DFT results

| Crystal | Case | Method | Remark | Forward activation barrier from the adsorbed reactant [eV] |
|---|---|---|---|---|
| the reaction Ru(tmm)(CO)3* → Ru(CO)3* + tmm* on Ru(0001) precovered with 3.1 tmm per nm² | 1.59 nm² cell, tmm: trimethylenemethane | RPBE//rev-vdW-DF2 | only an estimate, as no saddle converged; the reactant is unbound in this method, so this means little | 5.64 |
| the reaction Mo(cyclo[CCHCHCHCH])(CO)2(NO)* → Mo(CO)2(NO)* + cyclo[CCHCHCHCH]* on Mo(321) | - | RPBE//rev-vdW-DF2 | the path may rise further; the barrier may be far too high, as the path may not begin at the reactant's lowest pose; only an estimate, as no saddle converged | 1.52 |
| SiH2I(ads) → SiH2(ads) + I(ads) on NiSi(111) with mixed Ni/Si termination | - | r2SCAN+rVV10//rev-vdW-DF2 | the same calculation in rev-vdW-DF2 missed its lab check | 0.15 |
| Mo–ring bond cleavage on Si-terminated Mo3Si(110) (Mo(cyclo[CCHCHCHCH])* → Mo* + cyclo[CCHCHCHCH]*) | - | optB88-vdW//rev-vdW-DF2 | the same calculation in rev-vdW-DF2 missed its lab check; a much lower path may exist | 2.39 |